Computed values

Cd₂HgSe₃ (Cc)
functional: r2SCAN+rVV10
lattice thermal conductivity along the most conductive direction at room temperature (BTE, r2SCAN): 0.81 W/m-K

MgHgZn2Te4 (I-42m)
functional: r2SCAN+rVV10
lattice thermal conductivity along the most conductive direction at room temperature (BTE, r2SCAN): 2.38 W/m-K

ThCa₆O₈ (Fm-3m)
functional: r²SCAN
lattice thermal conductivity along the most conductive direction at room temperature (BTE, r2SCAN): 4.68 W/m-K

CdCu₂SiS₄ (I-42m), temperature: 300
functional: r²SCAN
lattice thermal conductivity along the most conductive direction at room temperature (BTE, r2SCAN): 4.46 W/m-K
isotopically pure average lattice thermal conductivity at room temperature (r2SCAN, BTE): 4.14 W/m-K
fractional four-phonon contribution to the inverse lifetime of heat-carrying phonons at room temperature from Boltzmann transport theory at the r2SCAN level: 18.5 %
phonon mean free path at 50% cumulative lattice thermal conductivity at room temperature (BTE, r2SCAN): 118.2 nm
r2SCAN phonon thermal conductivity in the a direction at room temperature from Boltzmann transport theory: 4.46 W/m-K
BTE-calculated b-direction phonon thermal conductivity κph at room temperature in r2SCAN: 4.46 W/m-K

olivine-type Ca₂GeO₄
functional: r²SCAN
lattice thermal conductivity along the most conductive direction at room temperature (BTE, r2SCAN): 8.08 W/m-K

zinc-blende ZnS (F-43m)
functional: r²SCAN
lattice thermal conductivity along the most conductive direction at room temperature (BTE, r2SCAN): 36.10 W/m-K

GaMg₂CuS₄ (Pmn2₁), temperature: 300
functional: r²SCAN
lattice thermal conductivity along the most conductive direction at room temperature (BTE, r2SCAN): 5.85 W/m-K
isotopically pure average lattice thermal conductivity at room temperature (r2SCAN, BTE): 5.46 W/m-K
fractional four-phonon contribution to the inverse lifetime of heat-carrying phonons at room temperature from Boltzmann transport theory at the r2SCAN level: 12.0 %
phonon mean free path at 50% cumulative lattice thermal conductivity at room temperature (BTE, r2SCAN): 111.6 nm
r2SCAN phonon thermal conductivity in the a direction at room temperature from Boltzmann transport theory: 5.57 W/m-K
BTE-calculated b-direction phonon thermal conductivity κph at room temperature in r2SCAN: 4.82 W/m-K

SnBeAg₂Te₄ (I-4), temperature: 300
functional: r2SCAN+rVV10
lattice thermal conductivity along the most conductive direction at room temperature (BTE, r2SCAN): 1.62 W/m-K
isotopically pure average lattice thermal conductivity at room temperature (r2SCAN, BTE): 1.59 W/m-K
fractional four-phonon contribution to the inverse lifetime of heat-carrying phonons at room temperature from Boltzmann transport theory at the r2SCAN level: 26.8 %
phonon mean free path at 50% cumulative lattice thermal conductivity at room temperature (BTE, r2SCAN): 62.6 nm
r2SCAN phonon thermal conductivity in the a direction at room temperature from Boltzmann transport theory: 1.62 W/m-K
BTE-calculated b-direction phonon thermal conductivity κph at room temperature in r2SCAN: 1.62 W/m-K

dolomite-type MgSnB₂O₆
functional: r2SCAN+rVV10
lattice thermal conductivity along the most conductive direction at room temperature (BTE, r2SCAN): 19.26 W/m-K

IrSbTe (P2₁3)
functional: r²SCAN
lattice thermal conductivity along the most conductive direction at room temperature (BTE, r2SCAN): 17.75 W/m-K

Sn₂ZnBeAs₄ (I-4)
functional: r²SCAN
lattice thermal conductivity along the most conductive direction at room temperature (BTE, r2SCAN): 19.27 W/m-K

CuBS₂ (I-42d)
functional: r²SCAN
lattice thermal conductivity along the most conductive direction at room temperature (BTE, r2SCAN): 12.83 W/m-K

Al2AsP (P-4m2)
functional: r2SCAN+rVV10
lattice thermal conductivity along the most conductive direction at room temperature (BTE, r2SCAN): 69.11 W/m-K

Ag2ZnSnTeS3 (P1), temperature: 300
functional: r²SCAN
lattice thermal conductivity along the most conductive direction at room temperature (BTE, r2SCAN): 0.72 W/m-K
isotopically pure average lattice thermal conductivity at room temperature (r2SCAN, BTE): 0.64 W/m-K
r2SCAN four-phonon scattering fraction for heat-carrying modes at room temperature: 28.5 %
phonon mean free path at 50% cumulative lattice thermal conductivity at room temperature (BTE, r2SCAN): 10.6 nm
r2SCAN phonon thermal conductivity in the a direction at room temperature from Boltzmann transport theory: 0.60 W/m-K
BTE-calculated b-direction phonon thermal conductivity κph at room temperature in r2SCAN: 0.70 W/m-K

CdZn4Se4S (Imm2)
functional: r²SCAN
lattice thermal conductivity along the most conductive direction at room temperature (BTE, r2SCAN): 11.04 W/m-K

Bi₂MgCaBa (Cmc2₁)
functional: r2SCAN+rVV10
lattice thermal conductivity along the most conductive direction at room temperature (BTE, r2SCAN): 2.54 W/m-K